{"compound": "W5Si3", "space_group": "I4/mcm", "system": "W5Si3-type crystal, [001] tensile test, cell otherwise free to relax", "method": "DFT (r2SCAN)", "remark": "past the first instability in r2SCAN", "length of the most stretched W–W bond at 22.5% tensile strain [Å]": 3.024, "length of the most stretched W–W bond at 25% tensile strain [Å]": 3.086, "length of the most stretched W–W bond at 27.5% tensile strain [Å]": 3.148, "length of the most stretched W–W bond at 30% tensile strain [Å]": 3.209, "length of the most stretched W–W bond at 32.5% tensile strain [Å]": 3.271, "length of the most stretched W–W bond at 35% tensile strain [Å]": 3.333}